Computed values

When charge-compensated Er-doped tetragonal HfO₂ (P42/nmc) with Er on 6.25% of cation sites and vacancies on 1.56% of O sites (in-plane lattice fixed to the polar phase's (111) plane at -2% biaxial strain, most stable orientation of this phase, one Hf₃₀Er₂O₆₃ special quasirandom structure) is calculated with r2SCAN (remark: not checked against measurements; the tetragonal cell is distorted, and is tetragonal only on average; 4f levels left out), the calculated bandgap energy (counting any defect levels) is 4.82 eV.

When La,Ge-codoped m-Hf₀.₅Zr₀.₅O₂ (P21/c), 6.25% La and 3.12% Ge per cation site, compensating V_O on 1.56% of O sites (σ = 0, single SQS configuration, Zr₁₅Hf₁₄La₂GeO₆₃) is calculated with HSE06 on r²SCAN+rVV10 geometries (remark: not checked against measurements), the calculated bandgap energy (counting any defect levels) is 4.96 eV.

We ran HSE06 on r²SCAN+rVV10 geometries on wurtzite ZnO doped with 75% Mg on the cation sites (fully relaxed, one Mg₃₆Zn₁₂O₄₈ SQS, lowest unconstrained polarization switching pathway found for 48 f.u.) and found that its calculated bandgap energy (at the transition state) is 4.28 eV.

When perovskite SrTiO3 with 2 La for Sr and 2 Al for Ti in 8 formula units (one quasi-random cell, stress-free, space group Amm2) is calculated with HSE06 on r²SCAN+rVV10 geometries (remark: not checked against measurements), the calculated bandgap energy is 3.38 eV.

We ran HSE06 on r²SCAN+rVV10 geometries on calcium- and hafnium-codoped wurtzite AlN, with 16.7% and 16.7% of cation sites occupied, respectively ((0001) epitaxial film, -3% biaxial strain, alloy modeled by one Al₃₂Ca₈Hf₈N₄₈ SQS) (remark: this method missed its lab check) and found that its calculated bandgap energy (counting any defect levels) is 2.95 eV.

When layered hexagonal (held flat) Al0.83Sc0.17N with compensating vacancies on 4.17% of the cation sites and compensating vacancies on 4.17% of the N sites (σ = 0, single SQS configuration, Al₃₈Sc₈N₄₆) is calculated with HSE06 on r²SCAN+rVV10 geometries (remark: this method missed its lab check), the calculated bandgap energy (counting any defect levels) is 2.16 eV.

We ran HSE06 on r²SCAN+rVV10 geometries on B1-phase GaN with In occupying 4.17% of cation sites (σ = 0, single SQS configuration, Ga₄₆In₂N₄₈) (remark: this method missed its lab check) and found that its calculated bandgap energy (counting any defect levels) is 1.92 eV.

We ran r²SCAN+rVV10 on the antipolar Pbca phase of HfO₂ with Sr substituted on 3.12% of the cation sites and 1.56% of the O sites vacant for charge compensation (in-plane lattice fixed to the polar phase's (111) plane at +1% biaxial strain, most stable orientation of this phase, one Hf₃₁SrO₆₃ special quasirandom structure) (remark: not checked against measurements) and found that its calculated bandgap energy (counting any defect levels) is 4.72 eV.

When polar orthorhombic (Pca21) Hf₀.₅Zr₀.₅O₂ with In on 12.5% of the cation sites and Ta on 12.5% of the cation sites (σ = 0, single SQS configuration, Hf₁₂Zr₁₂In₄Ta₄O₆₄) is calculated with HSE06 (remark: not checked against measurements), the calculated bandgap energy (counting any defect levels) is 5.28 eV.

We ran HSE06 on r²SCAN+rVV10 geometries on brookite TiO2 with 2 Y for Ti and 1 O vacancy in 8 formula units (lowest arrangement found, stress-free, space group P-1) (remark: not checked against measurements; the brookite cell is partly reconstructed; the brookite cell's phonons weren't tested) and found that its calculated bandgap energy is 4.27 eV.

When Zn-substituted m-phase Hf₀.₅Zr₀.₅O₂ (P21/c) with a Zn cation fraction of 6.25% and a compensating O-vacancy fraction of 3.12% (σ = 0, single SQS configuration, Hf₁₅Zr₁₅Zn₂O₆₂) is calculated with LDA (remark: not checked against measurements), the calculated bandgap energy (counting any defect levels) is 3.43 eV.

We ran HSE06 on r²SCAN+rVV10 geometries on Sc-substituted m-phase ZrO₂ (P21/c) with a Sc cation fraction of 6.25% and a compensating O-vacancy fraction of 1.56% (in-plane lattice fixed to the polar phase's (111) plane at -1% biaxial strain, most stable orientation of this phase, one Zr₃₀Sc₂O₆₃ special quasirandom structure) (remark: not checked against measurements; the monoclinic phase is strongly distorted) and found that its calculated bandgap energy (counting any defect levels) is 5.21 eV.